We ran DFT (r2SCAN) on the (110) surface of BiAl31N32 (space group P-43m) and found that its γ_surf is 2.09 J m⁻². When CaMo5O8 (space group P21/c) is calculated with hybrid DFT (HSE06), the average volume per atom is 11.3 A^3/atom.